DFT results

When unstrained CoAl (Pm-3m) is measured, the band gap is 0 eV (metallic, no gap). With PBE, we obtain for CsCl-type CoAl (+2.25% axial strain along [001] at fixed cross-section) a calculated band gap of 0.00 eV.
With rev-vdW-DF2, we obtain for Sn2SSe2Te (P3m1) an energy of formation of -0.16 eV/atom.
With PBEsol+D3, we obtain for a 2D form of CuSn3O4 (+6% in-plane uniaxial strain perpendicular to the shortest lattice vector) a density of states within about 0.2 eV of the Fermi level of 0.327 states/eV per atom and a largest spin moment on one atom of 0.006 μB.
With WC, we obtain for rock-salt CaO (Fm-3m) (+3% biaxial strain in the (001) plane, other dimensions held) an energy relative to the unstrained cell of 20.43 meV/atom and a mean in-plane stress, positive in tension of 7.297 GPa.
Calculations on 3R delafossite YCuO2 (under 1.5 GPa pressure) with mBJ (remark: doubtful) yield a hole mass (harmonic mean over directions) of 3.131 m_e.
Calculations on hexagonal PdNiGe (P63/mmc) with LDA yield an energy of formation of -0.22 eV/atom.
With PBE, we obtain for cubic WRu2 (Fd-3m) (lattice fixed to that of TaRu2) a density of states within about 0.2 eV of the Fermi level of 1.396 states/eV per atom.
Experiment gives FeTe (P4/nmm) an ordered moment of 2 μB (for Fe, approximate, slightly off-stoichiometric). Calculations on PbO-type FeTe with rev-vdW-DF2 yield a density of states within about 0.2 eV of the Fermi level of 0.724 states/eV per atom, a mean Fermi velocity of 2.886 10⁵ m/s, a spin polarisation near the Fermi level of 15.66 % and a largest spin moment on one atom of 1.967 μB.